Computed values

Calculations on monoclinic NbTa$_{3}$P$_{4}$ [Pm] (-2.4% strain applied along the [100] axis) with PBE yield a near-Fermi-level density of states (DOS, window half-width ≈ 0.2 eV) of 0.356 states/eV per atom, a strain energy of 4.803 meV per atom and a uniaxial tensile stress (negative in compression) of -4.150 GPa.